Calculated properties

When the bond scission of adsorbed CH2C(C)CH that gives CH2C(C)C* and H* on ruthenium (0001) is calculated with rev-vdW-DF2 (remark: not checked against measurements), the ΔrE for separately adsorbed species is 0.20 eV.
When scission of surface-bound Al(CH3)F2 into surface-bound AlF2 and CH3 on Mo(321) is calculated with optB88-vdW//rev-vdW-DF2 (remark: this method puts whole depositions too far uphill), the ΔrE for separately adsorbed species is -0.44 eV.